DFT results

Pd21PtGe8Te6 [Cm], (001) surface, slab: large by the study of adsorption in BEEF-vdW (on RPBE's structures) => spread of the adsorption energy of S over BEEF-vdW's ensemble 0.24 eV